DFT results

r²SCAN+rVV10 predicts that BaPt2 (Fd-3m) has a surface energy of the most stable facet and termination of 1.00 J m-2 and a work function of the most stable termination of the lowest-energy surface of 2.05 eV.
r²SCAN predicts that monoclinic Ti8C4N3 (C2/m, no. 12) has a surface energy of the most stable facet and termination of 1.70 J m-2 and a work function of the most stable termination of the lowest-energy surface of 3.32 eV.
r²SCAN gives Y2Co2Al (Immm) a surface energy of the most stable facet and termination of 0.88 J m-2 and a work function of the most stable termination of the lowest-energy surface of 2.90 eV.
r²SCAN gives orthorhombic Ta3HfC4 (Cmmm, no. 65) a surface energy of the most stable facet and termination of 1.77 J m-2 and a work function of the most stable termination of the lowest-energy surface of 3.19 eV.
r²SCAN predicts that orthorhombic AlNi2Tb2 (Immm, no. 71) has a surface energy of the most stable facet and termination of 1.05 J m-2.
r²SCAN gives SnHf2C MAX phase (P63/mmc, no. 194) a surface energy of the most stable facet and termination of 1.20 J m-2 and a work function of the most stable termination of the lowest-energy surface of 5.15 eV.
r²SCAN predicts that orthorhombic MoNbTa (Fmm2, no. 42) has a surface energy of the most stable facet and termination of 2.40 J m-2 and a work function of the most stable termination of the lowest-energy surface of 4.76 eV.
r²SCAN+rVV10 gives hexagonal SnGaSr (P63/mmc, no. 194) a surface energy of the most stable facet and termination of 0.88 J m-2.